Simulation summary

Compound	System	Theory	Result
gaseous FeO(OH)⁺	quintet, cation of: hydroxooxoiron	ωB97X-D3(BJ)	charge on the Fe atom from Hirshfeld population analysis (HPA) 1.03 e; partial charge (Hirshfeld) of the lone O on central Fe -0.10 e; sum of Hirshfeld atomic charges over the OH ligand 0.07 e; Hirshfeld spin population on the Fe atom 3.17; unpaired spin population on the terminal O of the central Fe from Hirshfeld analysis 0.57; spin population (Hirshfeld) of the hydroxido ligand 0.26
gaseous FeCp(CO)	name: carbonyl(cyclopentadienyl)iron	ωB97X-D3(BJ)	charge on the Fe atom from Hirshfeld population analysis (HPA) 0.19 e; Hirshfeld (stockholder) charge of coordinated cyclopentadienyl -0.13 e; Hirshfeld charge of the carbonyl ligand -0.06 e; Hirshfeld spin population on the Fe atom 2.91; Hirshfeld spin population on the Cp ligand 0.14; Hirshfeld spin population of the CO ligand -0.05
gaseous FeBr2(CO)2⁻	quartet, anion of: dibromodicarbonyliron	ωB97X-D3(BJ)	charge on the Fe atom from Hirshfeld population analysis (HPA) 0.03 e; Hirshfeld charge on each Br atom -0.44 e; stockholder (Hirshfeld) charge on each carbon monoxide ligand -0.07 e; Hirshfeld spin population on the Fe atom 2.98; per-atom Br Hirshfeld spin population 0.10; ρ_spin per CO ligand (Hirshfeld) -0.09